Calculated properties

With rev-vdW-DF2, we obtain for Zr6CuN3 [No. 162] a net magnetic moment of 0.0 μB per atom. With PBE+U, we obtain for Mn3Cd2O8 [No. 12] a largest atomic moment of 2.83 μB, a magnetisation of 0.68 T and a lead of parallel spins over the best other order of 1 meV per magnetic atom.